Computed values

- C₂H₅* on Ru(0001) at an EtCp precoverage of 1.9 nm⁻², periodic surface cell of 1.59 square nanometres: rev-vdW-DF2 shortest bond from adsorbate C to surface Ru 2.16 Å, shortest bond from adsorbate H to surface Ru 1.97 Å, longest C-H bond length within the adsorbate 1.15 Å, C-C bond length within the adsorbate 1.53 Å